Simulation summary

ScTeSe (Cmcm), (010) face, 14.5 Å thick film by hybrid DFT (HSE06) => work function 6.54 eV
AuPd2V (R3m), (11-20) face, 8.3 Å thick film by hybrid DFT (HSE06) => work function 4.43 eV
NiPdCoFe (P4mm), (110) face, 5.4 Å thick film by DFT (r2SCAN) => work function 4.62 eV
AgRuZrSc (P4mm), (110) face, 9.0 Å thick film by hybrid DFT (HSE06) => work function 3.93 eV
ZrSn4S10, Cl substituting for S (site 2 of 5) in a sheet, 1 in 20 by DFT-PBEsol (remark: doubtful: the cell isn't fully relaxed) => work function 5.50 eV
GaFe5Ti4 (P4/mmm), (110) face, 8.2 Å thick film by DFT (r2SCAN) (remark: doubtful) => work function 4.49 eV
FeMnTa2 (P4/mmm), (110) face, 8.6 Å thick film by DFT (r2SCAN) => work function 4.69 eV
AlAgYLa (F-43m), (110) face, 7.8 Å thick film by DFT (r2SCAN) (remark: doubtful: the cell's symmetry or starting geometry may have kept it from a lower structure) => work function 3.38 eV
Cr2Ti2C3 (R-3m), (10-11) face, 5.1 Å thick film by DFT-PBEsol => work function 4.68 eV
Fe3Pt2Pd, (101) film, about 10 Å thick ({301} on the underlying tetragonal axes), with Co for the outermost Pt by hybrid DFT (HSE06) => work function 4.17 eV
Au5MgSr (I-4m2), (100) face, 10.7 Å thick film by DFT-PBEsol => work function 4.44 eV
Rh3Ta, (0001)-oriented slab, ≈11 Å thick, Rh → Co substitution at the outermost Rh sites by HSE12s => work function 4.48 eV
Nb5V (C2/m), (010) surface, 20.4 Å film by DFT-PBEsol => work function 4.63 eV
L21 GaFe2Ti, (110) face, 8.1 Å thick film by PBEsol+SOC => work function 4.51 eV
Cu3Sc3SiGe2 (P-62m), (10-10) face, 11.1 Å thick film by DFT (LDA) (remark: doubtful) => work function 3.29 eV
CuAu2Y3Mg3 (P-62m), (10-10) face, 6.5 Å thick film by WC => work function 2.57 eV
Hf3Zn2In (P4/mmm), (101) surface, 11.7 Å film by DFT (r2SCAN) => work function 4.03 eV
LiAg3Ru2O6 (C2/m), (010) surface, 8.9 Å film by DFT-PBEsol => work function 4.98 eV
Al6RhIr5 (Cmmm), (010) face, 6.3 Å thick film by HISS (remark: doubtful) => work function 5.03 eV
SnGa3Pd (P2_1/m), (010) face, 7.8 Å thick film by MS1 => work function 4.20 eV
Zn4Cu2Y3 (C2/m), (001) face, 15.1 Å thick film by DFT-PBEsol => work function 3.19 eV
Zr2O, (010)-oriented slab, ≈8 Å thick, Zr → Ti substitution at the outermost Zr sites by DFT-PBEsol => work function 3.54 eV
MoWNb2 (Fm-3m), (110) face, 4.5 Å thick film by BEEF-vdW => work function 4.60 eV
Ni2ZrMg (Amm2), (010) face, 8.4 Å thick film by r2SCAN+rVV10 => work function 3.79 eV